GFN1-xTB (tight binding) gives γ-Si3N4 (Fd-3m, #227) (+1.6% uniaxial strain along [110]) a reciprocal of the direction-averaged inverse hole effective mass of 0.917 mₑ, an E_strain of 3.217 meV per atom and an axial stress under uniaxial loading (tensile positive) of 7.075 GPa.
DFT-r2SCAN predicts that Sc2S2Se (Immm, #71) (+1.5% shear strain between [001] and [100]) has a reciprocal of the direction-averaged inverse hole effective mass of 0.355 mₑ, an E_strain of 0.748 meV per atom and a shearing stress of 0.697 GPa.
BLYP+D3 gives Cd3Zn3SSe5 (Cm, #8) a reciprocal of the direction-averaged inverse hole effective mass of 0.270 mₑ.
OFR2 gives Sr2CoGa2O6 (C2/m, #12) (remark: doubtful) a reciprocal of the direction-averaged inverse hole effective mass of 6.032 mₑ.
DFT (LDA) predicts that ordered Sn0.5Ge0.5Se (Pm, #6) (+1.5% uniaxial strain along [010], other dimensions held) has a reciprocal of the direction-averaged inverse hole effective mass of 0.390 mₑ.
mTASK predicts that RbNbI5Cl (P1, #1) (remark: doubtful) has a reciprocal of the direction-averaged inverse hole effective mass of 0.820 mₑ.
rev-vdW-DF2 gives C5As4 (R3c, #161) a reciprocal of the direction-averaged inverse hole effective mass of 0.713 mₑ.
LAK gives ordered Cd0.6Mg0.4Te (R3m, #160) (+0.8% biaxial strain in the (0001) plane) a reciprocal of the direction-averaged inverse hole effective mass of 0.347 mₑ.
DFT-r2SCAN predicts that Cu2MgSnS2Se2 (C2, #5) has a reciprocal of the direction-averaged inverse hole effective mass of 0.309 mₑ.
GLLB-SC predicts that HgAlInS2Te2 (C2, #5) has a reciprocal of the direction-averaged inverse hole effective mass of 0.364 mₑ.
PBEsol+D3(BJ) gives Ga2Al2PAs3 (P3m1) (+1% uniaxial strain along [0001]) a reciprocal of the direction-averaged inverse hole effective mass of 0.199 mₑ, an E_strain of 0.982 meV per atom and an axial stress under uniaxial loading (tensile positive) of 1.457 GPa.
DFT-PBEsol predicts that ordered Mg0.8Cd0.2Te (P3m1, #156) has a reciprocal of the direction-averaged inverse hole effective mass of 0.394 mₑ.